* YAG (Y3Al5O12) in Ia-3d, Si on Al's site, on the 24d site with 4 O neighbours at a mean 1.77 Å: HSE06 (remark: this method missed its lab check on levels) zero-phonon energy for hole capture at a centre of charge 0 6.01 eV, Franck–Condon relaxation energy on hole trapping by the 0 charge state 0.99 eV, average phonon energy for hole capture in charge state 0 62 meV, lower bound on the HR factor for hole capture at charge 0 15.9, classical energy barrier for hole capture by multiphonon emission at charge 0 6.41 eV, luminescence band maximum for radiative capture of a hole by the defect with charge 0 5.03 eV
* cubic ZnTe in F-43m, no. 216, germanium incorporated on the zinc sublattice: HSE06 ZPL of the conduction-band-to-defect transition (initial charge state +1) 1.46 eV, E_rel (e⁻ capture at q = +1) 0.34 eV, average phonon energy ⟨ħω⟩ for electron trapping at a defect of charge +1 18 meV, lower-bound Huang-Rhys factor for capture of an electron by the defect with charge +1 19.6, classical barrier for nonradiative electron capture in the +1 charge state 0.90 eV, vertical emission energy for radiative electron capture by the +1 state 1.11 eV
* 4H-SiC in P63mc, Fe on C's site, on the 2a site with 4 Si neighbours at a mean 1.89 Å: DD-RSH-CAM (remark: this method missed its lab check on levels) ZPL of the conduction-band-to-defect transition (initial charge state +2) 1.76 eV, E_rel (e⁻ capture at q = +2) 0.41 eV, average phonon energy ⟨ħω⟩ for electron trapping at a defect of charge +2 66 meV, lower-bound Huang-Rhys factor for capture of an electron by the defect with charge +2 6.2, classical barrier for nonradiative electron capture in the +2 charge state 1.11 eV, vertical emission energy for radiative electron capture by the +2 state 1.35 eV
* diamond cubic Si in Fd-3m, no. 227, cobalt at a substitutional site: r2SCAN with HSE06 band edges (remark: this method missed its lab check on levels) ZPL of the conduction-band-to-defect transition (initial charge state +1) 0.81 eV